Calculated properties

Task: estimate the rVV10 result for tetragonal Hg1 Pb1 S2 in P-4m2, tetragonal.
Answer: me* 0.26 mₑ

Q: What does BLYP give for GaB2NP2 in P3m1?
A: The me* is 0.24 mₑ.

Q: What does DFT-PBEsol give for KNa2BP2 in I4/mmm (remark: doubtful)?
A: The me* is 0.50 mₑ.

Task: estimate the DFT-PBEsol result for monoclinic Br1 Ca1 N1 Sr1 in P2/m, monoclinic (remark: doubtful).
Answer: me* 0.56 mₑ

Q: What does DFT-PBEsol give for BaSr3Li4Sb4 in C2/m (remark: doubtful)?
A: The me* is 0.35 mₑ.

Task: estimate the DFT-PBEsol result for rhombohedral Hf1 S7 Se1 Sn3 in R3m, rhombohedral.
Answer: me* 0.42 mₑ

Task: estimate the DFT-PBEsol result for monoclinic Hg1 K2 S1 Se3 Si1 in Cm, monoclinic.
Answer: me* 0.20 mₑ

Q: What does SCAN give for trigonal Al2 Ca1 Ge2 O8 in P-3, trigonal?
A: The me* is 0.44 mₑ.

Task: estimate the DFT-r2SCAN result for cubic Au3 S4 Ti1 Tl1 in P-43m, cubic.
Answer: me* 0.33 mₑ

Task: estimate the EV93 result for orthorhombic In1 Mg2 N4 P1 in Pmn21, orthorhombic.
Answer: me* 0.30 mₑ

Q: What does DFT (LDA) give for tetragonal Al4 P1 Sb4 Sc1 in I-4, tetragonal (remark: doubtful)?
A: The me* is 0.59 mₑ.

Task: estimate the DFT-PBEsol result for rhombohedral Mg1 O4 Sc2 in R3m, rhombohedral.
Answer: me* 0.81 mₑ

Task: estimate the DFT-PBEsol result for Na2LiBrI2 in Cmcm.
Answer: me* 0.29 mₑ

Q: What does r²SCAN+D3(BJ) give for monoclinic Ac2 I1 N1 Te1 in C2/m, monoclinic?
A: The me* is 0.38 mₑ.

Q: What does TM give for rhombohedral Rb1 Rh1 Te2 in R-3m, rhombohedral?
A: The me* is 0.21 mₑ.

Task: estimate the DFT-HSE06 result for LaYCu2O2Te2 in P4mm.
Answer: me* 1.35 mₑ

Q: What does AK13 give for cubic As4 B1 C4 Li1 in P-43m, cubic (remark: doubtful)?
A: The me* is 1.77 mₑ.

Q: What does DFT-PBEsol give for Mg2Cd4S3Se3 in P3m1?
A: The me* is 0.13 mₑ.

Task: estimate the DFT-r2SCAN result for rhombohedral Al2 Hf1 Mg1 O6 in R3, rhombohedral.
Answer: me* 0.84 mₑ

Q: What does DFT-PBEsol give for tetragonal H2 Hf1 Se1 in I4mm, tetragonal (remark: doubtful: the gap is so narrow that the bands may be inverted)?
A: The me* is 0.39 mₑ.

Q: What does DFT-HSE06 give for rhombohedral Ag3 Nb1 S3 Se1 in R3m, rhombohedral?
A: The me* is 1.24 mₑ.

Task: estimate the DFT-PBEsol result for monoclinic Ba1 Br2 Hg1 O2 Pb1 in Cm, monoclinic.
Answer: me* 0.69 mₑ

Task: estimate the OFR2 result for rhombohedral Al1 As1 Te1 Zn1 in R3m, rhombohedral.
Answer: me* 0.12 mₑ

Task: estimate the vdW-DF2 result for BaMgPtO3 in C2/m (remark: doubtful).
Answer: me* 0.46 mₑ

Q: What does optB88-vdW give for LaLuInF7 in Amm2?
A: The me* is 1.02 mₑ.

Q: What does DFT-PBEsol give for tetragonal Cu2 O2 Pb1 in I41/amd, tetragonal?
A: The me* is 0.35 mₑ.

Task: estimate the DFT-HSE06 result for trigonal Be3 Hg2 Te6 Zn1 in P3m1, trigonal.
Answer: me* 0.14 mₑ

Task: estimate the DFT-PBEsol result for rhombohedral Na1 Rh1 Se2 in R-3m, rhombohedral.
Answer: me* 0.25 mₑ

Q: What does revTPSS give for tetragonal Ge2 Pb1 S1 Se1 Te1 in I4mm, tetragonal?
A: The me* is 0.27 mₑ.

Q: What does DFT-PBEsol give for monoclinic Ag1 B1 S1 Se1 in Cc, monoclinic?
A: The me* is 0.65 mₑ.

Q: What does DFT-HSE06 give for CuScTe2 in I-42d?
A: The me* is 1.12 mₑ.

Task: estimate the DFT-HSE06 result for trigonal Al2 Ga2 P3 Sb1 in P3m1, trigonal.
Answer: me* 0.17 mₑ